| Crystal | Symmetry | System | Theory | E_ad of H using RPBE [eV] | E_ad of N using RPBE [eV] | Hydrogen adsorption energy minus nitrogen adsorption energy calculated with the RPBE functional [eV] |
|---|---|---|---|---|---|---|
| MoS2 | P63/mmc | (0001) surface | RPBE | 2.00 | 3.89 | -1.89 |